Simulation summary

When electron ionization of gaseous MoO(NH2)2 with neutral loss of MoO(NH2) to leave NH2⁺ and 2 free electrons is calculated with r²SCAN-D4//ωB97X-D3(BJ) (remark: not checked against measurements; a ground state's spin is unsure), the thermochemical threshold energy at 0 K is 14.50 eV.

When the gas-phase EI fragmentation pathway WSCl2 + e⁻ → WSCl + Cl⁺ + 2e⁻ is calculated with B2GP-PLYP-D3(BJ)//ωB97X-D3(BJ) (remark: not checked against measurements; a ground state's spin is unsure), the thermochemical threshold energy at 0 K is 17.52 eV.